Computed values

- LiNiVO4 in Cmcm, #63: DFT-PBE cell volume per atom 10.7 A^3/atom
- ScGe2TaO6 in Amm2: MACE-MPA-0 (machine-learned potential) cell volume per atom 13.9 A^3/atom
- Al2PN in P-4m2, #115: MACE-MPA-0 (machine-learned potential) cell volume per atom 14.8 A^3/atom
- YGaN2 in P3m1: DFT-PBE cell volume per atom 15.1 A^3/atom
- YInAlN3 in I4mm, #107, under an applied pressure of 10 GPa: PET-OMAD-S (machine-learned potential) cell volume per atom 11.4 A^3/atom
- Zr3C in R-3c, #167: DFT-r2SCAN cell volume per atom 19.1 A^3/atom
- ordered WSe1.25Te0.75 in P3m1, #156: PBE+D3(BJ) cell volume per atom 21.3 A^3/atom
- YPd2Si2 in I4/mmm, #139: DFT-PBEsol cell volume per atom 16.6 A^3/atom